DFT-LDA gives Ni2In (space group P-3m1) (remark: doubtful: it includes the strain energy of another functional's geometry) a ΔE (vs. P63/mmc phase) of -24.75 meV/atom. HISS gives NbS2 (space group Pa-3) (remark: doubtful: it includes the strain energy of another functional's geometry) a ΔE (vs. P63/mmc phase) of 453.7 meV/atom.